According to Meep, on r²SCAN+rVV10 with the gap of HSE06, Be1 Cu2 Ge1 Te4 in I-4 has an extinction ratio of the wire grid at 365 nm of 23.4 dB and a wire grid polarizer transmission (365 nm) of 68 %. At the Meep, on PBEsol level, the Lu-Hg-In compound LuHgIn in P63mc (gap: HSE06, wavelength: 365, period: 100, width: 30, height: 150) shows an extinction ratio of the wire grid at 365 nm of 34.4 dB and a wire grid polarizer transmission (365 nm) of 69 %. At the Meep, on PBEsol level, the Pd-Au compound Pd4Au3 in R-3m (gap: HSE06, wavelength: 365, period: 100, width: 30, height: 150) shows an extinction ratio of the wire grid at 365 nm of 21.0 dB and a wire grid polarizer transmission (365 nm) of 65 %. According to Meep, on r²SCAN, Ni in Fm-3m has an extinction ratio of the wire grid at 365 nm of 23.8 dB and a wire grid polarizer transmission (365 nm) of 70 %.